Simulation summary

PET-OMat-S (machine-learned potential) gives Mn₂FePtPd₈ intermetallic (Cm, no. 8) an elastic Debye temperature of 311.7 K.
PET-OMAD-S (machine-learned potential) gives ordered Sn₀.₆Si₀.₄ (R3m, no. 160) an elastic Debye temperature of 244.7 K.
PBEsol predicts that Ir2InGa (P4/mmm) has an elastic Debye temperature of 304.8 K.
PBEsol gives AlGaMgSe₂Te₂ (C2, no. 5) an elastic Debye temperature of 213.0 K.
MACE-MPA-0 (machine-learned potential) predicts that As₅BGa₂In₂ (Cm, no. 8) has an elastic Debye temperature of 263.4 K.
PBEsol predicts that GeMoO₂ (R3̄m, no. 166) has an elastic Debye temperature of 498.5 K.
PBEsol gives TiTaNiAu (P4mm) an elastic Debye temperature of 335.7 K.
PBEsol predicts that Ga₂GeMgN₄ (I4̄2m, no. 121) has an elastic Debye temperature of 616.5 K.
PBEsol predicts that molybdenum platinum carbide (Mo₂PtC) (P3̄m1, no. 164) has an elastic Debye temperature of 450.9 K.
r2SCAN predicts that Ta₆W₅Co intermetallic (Immm, no. 71) has an elastic Debye temperature of 318.5 K.
PBEsol predicts that Y2ScAg (P4/mmm) has an elastic Debye temperature of 235.2 K.
MACE-MPA-0 (machine-learned potential) gives KNaLiLaI6 (R3) an elastic Debye temperature of 109.0 K.
PET-OMAD-S (machine-learned potential) gives Ag₃GeTe₄ (Pmn2₁, no. 31) an elastic Debye temperature of 133.7 K.
PET-MAD-S 1.6 (machine-learned potential) gives YSc5SiSe3S2 (Cm) an elastic Debye temperature of 421.4 K.
PBEsol predicts that TiIr₅ intermetallic (Cmmm, no. 65) has an elastic Debye temperature of 445.9 K.
PBEsol predicts that La₈AgGa₂ intermetallic (C2/m, no. 12) has an elastic Debye temperature of 133.1 K.